{"formula": "hydroxylated wurtzite ZnO(0001), with 5.6 bridging OH per nm²", "case": "surface O atom (bonded to H and 2 Zn; accepting an H bond from O; 0.2 Å above the adsorbate-free surface's top heavy atom) beside the adsorbed product of the step O-ZnEt* + H2O2 → O-Zn(OEt)* + H2O (earlier: ZnEt2 binds at O-H and loses Et as C2H6), coverage 0.92 per nm²", "xc": "r2SCAN ΔSCF on r2SCAN+rVV10 geometries", "remark": "its lab check passed, but had no case like this; the slab has an unscreened polarization field; the product may have lower forms", "final-state component of the O 1s CLS (referenced to the substrate line) [eV]": 1.06}